InGa2AlAs4 in Pmm2, +2.4% biaxial strain in the (100) plane, other dimensions held; GGA-PBEsol; lowest optical phonon at the zone centre (negative if imaginary): 54.12 cm⁻¹
BaCdBO3F in P-6, lattice fixed to that of BaZnBO3F; GGA-PBEsol; lowest optical phonon at the zone centre (negative if imaginary): 38.82 cm⁻¹; mean electronic relative permittivity: 3.334; long-wavelength refractive index (mean over directions): 1.826; birefringence (extraordinary less ordinary index): -0.050